| formula | space group | case | theory | remark | result |
|---|---|---|---|---|---|
| the aqueous oxidation of the Si-H bond of SiH(GeH3)F-H (a cluster model of SiGe) by HO2⁻ | - | 3 further explicit waters, etchant at 1 mol/L, multistep oxidation | r2SCAN-D4/SMD//B3LYP-D4 | this method missed its lab check | Gibbs energy barrier at 25 °C (largest rise from the reactants or any minimum reached first) 22.0 kJ/mol; log10 of the Eyring rate per bond in s⁻¹ (25 °C, 1 mol/L of etchant) 8.9 |
| supported Mo_6 cluster on bare β-phase Mo2N(001) | - | most stable configuration found, no reaction with the surface | RPBE | the same calculation in r2SCAN+rVV10 missed its lab check | binding energy per atom against isolated adatoms (positive if bound) 1.03 eV; energy to detach one atom as an isolated adatom 1.35 eV; energy per atom relative to the bulk metal 1.34 eV; binding energy per atom against free atoms (positive if bound) 4.31 eV |
| ZB indium arsenide | - | oxygen atom occupying an arsenic lattice site, q = +1, defect density 1×10²⁰ cm⁻³, RTA at 300 K, without phonon-carrier scattering | HSE06 (partly with r2SCAN force constants) + T-matrix and Boltzmann transport | the same calculation in r2SCAN missed its lab check on dopants that give free carriers; the defect's scattering is probably a little low | phonon frequency (below which 50% of the heat is carried) 1.1 THz; phonon mean free path (below which 50% of the heat is carried) 65 nm |
| θ-alumina | - | fluorine atom occupying an oxygen lattice site complexed with the aluminum vacancy, most stable geometry for each charge state | DD-r2SCAN | not checked against measurements | lowest principal value of the elastic dipole (positive if it expands the crystal) (charge -2, Fermi level at the valence band top) -21.9 eV; middle principal value of the elastic dipole (positive if it expands the crystal) (charge -2, Fermi level at the valence band top) 1.7 eV; highest principal value of the elastic dipole (positive if it expands the crystal) (charge -2, Fermi level at the valence band top) 8.9 eV |
| dissociation of SiH3N(C(CH3)(NCH(CH3)2))(CH(CH3)2)* into SiH2N(C(CH3)(NCH(CH3)2))(CH(CH3)2)* and H* on Ni/Si-terminated NiSi(111) | - | - | harmonic transition-state theory on RPBE//rev-vdW-DF2 | the reactant is unbound in this method, so this means little | log10 of the forward rate constant in s⁻¹ (200 °C) 9.3; log10 of the forward rate constant in s⁻¹ (300 °C) 9.9; log10 of the forward rate constant in s⁻¹ (400 °C) 10.3 |
| BF3 adsorbed on bare MgO(100) | - | coverage 0.71 per nm², intact | RPBE-D3//r2SCAN+rVV10 | not checked against measurements | adsorption energy (negative if bound) -1.80 eV |
| oxygen–iodine neutral-atom pair in isolation | - | lowest-energy state found, separate α and β spatial orbitals | scalar-relativistic r2SCAN | - | expectation value of S² (1.8 Å apart) 0.76 |
| niobium arsenide | I41md | free-standing 0.68 nm thick (112) film, thickness: 6 atomic layers, surfaces: nonequivalent, top termination: Nb, temperature: 300 K, current direction: [11-1] | PBEsol on rescaled r2SCAN geometries | not checked against measurements; functionals differ widely on its moments | ballistic conductance per width 3.65 G₀/nm; ballistic conductance per cross-sectional area 0.420 ×10¹⁵ S/m²; ratio to the bulk's ballistic conductance per area 12.9; ratio to the bulk's conductivity (at the same constant relaxation time) 7.10; share of the ballistic conductance in the majority spin channel 46 % |